First-principles data

[PBE] LiAg (P4/mmm, No. 123) (remark: doubtful: the cell and its end members may not have kept one structure): energy of mixing from Li and Ag in the Fm-3m structure = -226.5 meV/atom